Calculated properties

## PdIn (Pm-3m, #221), -1.6% uniaxial strain along [110]
LDA results
density of states within about 0.2 eV of the Fermi energy: 0.342 states/eV per atom
average v_F: 10.15 10⁵ m/s
E_strain: 1.010 meV/atom
longitudinal stress in uniaxial tension (+) or compression (−): -1.583 GPa

## Ca2GaAl (Cmcm)
PBEsol results
density of states within about 0.2 eV of the Fermi energy: 0.664 states/eV per atom
Voigt–Reuss–Hill shear modulus: 30.36 GPa
Hill-averaged Young's modulus: 74.19 GPa
Poisson's ratio from the Hill-averaged bulk and shear moduli: 0.222
v_L (polycrystal): 5.268 km/s
v_t (polycrystal): 3.149 km/s

## Hf2TiSe3Te3 (P3m1, #156), +4.5% uniaxial strain along [11-20]
HSE06+D3(BJ) results
density of states within about 0.2 eV of the Fermi energy: 0.155 states/eV per atom
E_strain: 13.84 meV/atom
longitudinal stress in uniaxial tension (+) or compression (−): 3.999 GPa

## HfRuNiSi2 (I-4m2)
LDA (VWN) results
density of states within about 0.2 eV of the Fermi energy: 0.474 states/eV per atom

## La5Ag (P4/mmm, #123)
r2SCAN+rVV10 results
density of states within about 0.2 eV of the Fermi energy: 1.288 states/eV per atom

## Zr2Zn3Ge (Pmm2)
LDA results
density of states within about 0.2 eV of the Fermi energy: 0.413 states/eV per atom

## NiRu2 (P-3m1)
optB88-vdW results
density of states within about 0.2 eV of the Fermi energy: 1.433 states/eV per atom
average v_F: 3.586 10⁵ m/s
intraband plasma frequency ω_p (isotropic average): 7.285 eV
ab-plane unscreened plasma frequency: 7.889 eV
c-axis Drude plasma frequency: 5.896 eV
direction-averaged ρλ: 4.412 10⁻¹⁶ Ω m²

## V2Mo (P-3m1, #164)
HISS+SOC results
density of states within about 0.2 eV of the Fermi energy: 0.662 states/eV per atom
average v_F: 4.707 10⁵ m/s

## Au4Sc (I4/m, #87)
PBEsol results
density of states within about 0.2 eV of the Fermi energy: 0.267 states/eV per atom
intraband plasma frequency ω_p (isotropic average): 4.619 eV
ab-plane unscreened plasma frequency: 4.613 eV
c-axis Drude plasma frequency: 4.631 eV
direction-averaged ρλ: 16.64 10⁻¹⁶ Ω m²
(ρλ)_ab: 16.85 10⁻¹⁶ Ω m²

## tantalum monoboride (TaB) (Cmcm, #63), +1.5% uniaxial strain along [001], other dimensions held
PBEsol+SOC results
density of states within about 0.2 eV of the Fermi energy: 0.202 states/eV per atom
average v_F: 5.930 10⁵ m/s

## PdNi2Sn4 (R-3m), at 12 GPa
HSE06 results
density of states within about 0.2 eV of the Fermi energy: 0.244 states/eV per atom

## HfTa2CN2 (Immm, #71)
r2SCAN+SOC results
density of states within about 0.2 eV of the Fermi energy: 0.279 states/eV per atom

## ZrGe2CuN (P4/mmm)
r2SCAN+SOC results
density of states within about 0.2 eV of the Fermi energy: 0.319 states/eV per atom

## Ti2TaW3 (Cmmm, #65)
AM05 results
density of states within about 0.2 eV of the Fermi energy: 1.282 states/eV per atom

## BaPdGe3 (I4mm, #107)
r2SCAN results
density of states within about 0.2 eV of the Fermi energy: 0.384 states/eV per atom

## Ga2AlNAs2 (P3m1, #156), on the lattice of In2AlNAs2
HSE06 results
density of states within about 0.2 eV of the Fermi energy: 0.088 states/eV per atom

## CoPd5 (P-62m, #189)
HSE06 results
remark: doubtful: the run may have ended in a false, metastable or unconverged electronic or spin state
density of states within about 0.2 eV of the Fermi energy: 0.498 states/eV per atom
near-E_F spin polarization: -58.05 %
maximum spin magnetic moment on a single atom: 2.589 Bohr magnetons

## Pd4Au3Al (I4/mmm, #139), on the lattice of Pd4Zn3Al
r2SCAN results
density of states within about 0.2 eV of the Fermi energy: 0.232 states/eV per atom

## HfAg2Au (I4/mmm, #139), on the lattice of TiAg2Au
HSE06 results
remark: doubtful: it relaxed to a cell whose proportions differ from the given one's by over 8%
density of states within about 0.2 eV of the Fermi energy: 0.387 states/eV per atom
average v_F: 5.730 10⁵ m/s

## AlYSn2 (I4/mmm, #139)
PBEsol results
density of states within about 0.2 eV of the Fermi energy: 0.390 states/eV per atom
average v_F: 7.822 10⁵ m/s
Voigt–Reuss–Hill shear modulus: 35.15 GPa
Hill-averaged Young's modulus: 89.96 GPa
elastic stiffness c11: 95.68 GPa
elastic stiffness c12: 64.70 GPa

## WAl2 (Cmcm)
r2SCAN results
density of states within about 0.2 eV of the Fermi energy: 0.242 states/eV per atom
intraband plasma frequency ω_p (isotropic average): 2.247 eV

## half-Heusler TiNiSb
MS2 results
density of states within about 0.2 eV of the Fermi energy: 0.826 states/eV per atom
average v_F: 3.099 10⁵ m/s

## Zr5Ta (P-62m), on the lattice of Ti5Ta
PBEsol results
remark: doubtful
density of states within about 0.2 eV of the Fermi energy: 1.240 states/eV per atom

## Pt2Cu3 (R-3m, #166), -1.2% biaxial strain in the (0001) plane
r2SCAN results
density of states within about 0.2 eV of the Fermi energy: 0.342 states/eV per atom
E_strain: 4.413 meV/atom
avg. in-plane stress (+ = tension): -4.792 GPa